DFT results

LiAg2RhF6 [R-3] was studied in r²SCAN, where its volume equals 12.1 A^3/atom.
Within r2SCAN+U, Rb2MgCrF6 [P4/mmm] is found to have a calculated bandgap of 1.80 eV.